[r²SCAN] Ag (space group Fm-3m), free-standing 1.16 nm thick (110) film, 8 atomic layers, 300 K, current along [001] (remark: not checked against measurements): ballistic conductance per unit width G/W = 11.6 G₀/nm, G_ballistic/A = 0.777 ×10¹⁵ S/m², ratio of ballistic conductance per cross-sectional area to that of the bulk = 0.908, (σ/τ)/(σ/τ)_bulk at equal constant τ = 0.763